amorphous 1:1:2 indium-gallium-zinc oxide, O atom (bonded to 1 Ga and 3 Zn; 3.68 Å from the defect) at an O vacancy holding two H (charge 0; as two H on metals; the missing O was bonded to 1 In, 1 Ga and 2 Zn; nearest metals In at 1.9 Å, Zn at 2.4 Å, Zn at 2.4 Å, Ga at 2.7 Å and Zn at 3.4 Å)
functional: r2SCAN meta-GGA
remark: such values missed their lab check; a learned potential made the glass; includes a lasting rearrangement of the glass
C_Q(¹⁷O): -2.24 MHz
asymmetry parameter η of the electric field gradient tensor: 0.59

Rh (Fm-3m), interstitial Cl, most stable site, Cl next to 6 Rh, Cl taken from HCl with release of H2
functional: r2SCAN meta-GGA
remark: not checked against measurements; the small cell strains the interstitial, raising its energy
solution energy E_sol excluding zero-point energy: 6.25 eV
dissolution energy including zero-point vibrational energy: 6.27 eV

a-HfO2 (6.7 OH/nm²), reaction O-[C3H9Si]* + HfCp(NMe2)3 → O-Hf(C5H5)(NMe2)2* + [C3H9Si]NMe2 (HfCp(NMe2)3 = (cyclopentadienyl)tris(dimethylamido)hafnium) at a full inhibitor layer of (dimethylamino)trimethylsilane (bound by SiMe3(NMe2) + H* → SiC3H9* + C2H7N; 2.5 per nm²), less one molecule per cell,, in-plane cell area 1.19 nm²
functional: optB88-vdW//r²SCAN+rVV10
remark: not checked against measurements; one patch of a glass that a learned potential made; other bonds change too
adsorbed-product state energy with respect to the isolated reactants: -1.16 eV
reaction energy including product desorption, relative to the separated reactants: -0.53 eV

amorphous 2:1:1 indium-gallium-zinc oxide, Zn atom (bonded to 4 O at 1.89 to 2.05 Å), sample 3, generated by quenching, no defect introduced
functional: LAK on r²SCAN geometries
remark: such values missed their lab check; a learned potential made the glass
electric quadrupole interaction constant C_Q(⁶⁷Zn): -11.5 MHz

one N2 molecule on suspended single-layer h-BN with a tetravacancy (one N plus its three neighbors) whose 6 edge atoms are substituted with O
functional: rev-vdW-DF2 on r²SCAN+rVV10 geometries
remark: r2SCAN+rVV10 missed its lab check on the few such cases measured; partly strain, at r2SCAN+rVV10's lattice constant
energy at the top of the permeation barrier, measured from the gas-phase level: 0.87 eV
energy difference between the permeation transition state and the physisorbed state: 1.01 eV

pseudomorphic platinum on hafnium (0001)
functional: DFT (PBEsol)
remark: the same calculation in r2SCAN+rVV10 missed its lab check on wetting; the program warned about an electronic state
adsorption energy per atom of the first monolayer, free-atom reference (positive = exothermic): 7.61 eV

gaseous BeS⁺, doublet, cation of: beryllium monosulfide
functional: ωB97X-D3(BJ)
ZPVE: 0.055 eV
harmonic frequency: 886 cm⁻¹

β-Si3N4(0001) with surface group densities of 6.0 nm⁻² (OH) and 6.0 nm⁻² (NH), (cyclopentadienyl)tris(dimethylamido)hafnium adsorbed, in-plane cell area 1.50 nm²
functional: rev-vdW-DF2//r²SCAN+rVV10
remark: not checked against measurements; the slab has a lower form
adsorption energy of the intact molecule, negative when bound: -0.59 eV